* GePO5H in P21/c: DFT (r2SCAN) number of electrons in occupied 4s states per Ge atom 0.6, centroid of the occupied Ge 4s PDOS (E_VBM = 0) -9.51 eV, number of electrons in occupied 4p states per Ge atom 1.0, centroid of the occupied Ge 4p PDOS (E_VBM = 0) -6.23 eV, number of electrons in occupied 1s states per H atom 0.3, centroid of the occupied H 1s PDOS (E_VBM = 0) -6.28 eV